Simulation summary

Crystal, Symmetry, Theory, "Optical dielectric constant (real part, 633 nm)", Imaginary part of the dielectric constant at a wavelength of 633 nm
ordered Zr0.5Ti0.5Si, "Pmn21, no. 31", DFT-r2SCAN, 2.1, 18
Ag2InGa2, "C2/m, no. 12", DFT-r2SCAN, -21, 26
Sc2ZrIr9, "P4/mmm, no. 123", DFT-r2SCAN, -6.4, 28
La2Ni4InGe3, "P-4m2, no. 115", DFT-r2SCAN, -1.2, 14
Sc3Ni2CuZn3, "P-62m, no. 189", DFT-r2SCAN, -0.50, 19
MoRu, "Cmmm, no. 65", DFT-r2SCAN, 5.3, 47
Ta6Mo, "C2/m, no. 12", DFT-r2SCAN, -1.2, 14
La2Zn3GaAl4, "P-4m2, no. 115", DFT-r2SCAN, 0.68, 29
Ca2Ag3ZnAl4, "P-4m2, no. 115", DFT-r2SCAN, -9.9, 13
full-Heusler HfMnRh2, -, DFT-r2SCAN, 3.8, 16
Mo2FeGaN, "P4/mmm, no. 123", DFT-r2SCAN, 3.8, 28
Zr5Rh4Cu, "P4/mmm, no. 123", DFT-r2SCAN, -6.8, 12
Pd2Cu2Ag3, "Cmmm, no. 65", DFT-r2SCAN, -8.8, 14
Sc5ZrIn4, "P4/mmm, no. 123", DFT-r2SCAN, 3.2, 16
Au4InSb, "Cm, no. 8", DFT-r2SCAN, -14, 21
SrLa2MgRh, "P4/mmm, no. 123", DFT-r2SCAN, -3.0, 14
Sc6Ga2CO, "Fm-3m, no. 225", DFT-r2SCAN, 8.9, 25
Ag2AuSiS4, "I-42m, no. 121", DFT-r2SCAN, 3.8, 2.0
SrPd3Te, I4mm, DFT-r2SCAN, 2.6, 14
V3AsN, Cmcm, DFT-r2SCAN, 2.4, 24
Sr2NiPdP2, "P-6m2, no. 187", DFT-r2SCAN, -1.5, 6.2
Sr2Mg4Au3Zn, "P-4m2, no. 115", DFT-r2SCAN, -16, 13
Tl4PoSe5, "I4/m, no. 87", r²SCAN+rVV10, -2.9, 28
RbOs2O6 beta-pyrochlore, -, DFT-r2SCAN, -3.2, 3.7
Sr2SnGeN, "P21/m, no. 11", r²SCAN+rVV10, 9.9, 11
ZrPtIn2, Cmcm, DFT-r2SCAN, 2.5, 24
Ba2Pt6GaSi, R-3m, DFT-r2SCAN, 2.5, 18
CaZn2Ga2, "I4/mmm, no. 139", DFT-r2SCAN, -13, 17
NdAuAs2, "Pnma, no. 62", DFT-r2SCAN, 13, 20
Pt4Ag, "Immm, no. 71", DFT-r2SCAN, -20, 23
vanadium(IV) sulfide (VS2), "R-3m, no. 166", r²SCAN+rVV10, 6.4, 14
Ca6AgIn, "I4/mmm, no. 139", DFT-r2SCAN, -9.0, 4.3